DFT results

Calculations on the reaction Si2H6(g) + H* → Si2H5* + H2(g) (exchange with a surface group; the molecule's Si atom gives one of its own H atoms to the leaving group, and takes the surface's) at a surface Ge atom next to Si on (2×1) phase of H-covered Si(001) (2.36 nm² cell) with r2SCAN+rVV10 yield a Si-Ge bond length of the newly formed bond in the product of 2.39 angstrom and a Si-H bond length of the newly formed bond in the product of 1.49 angstrom.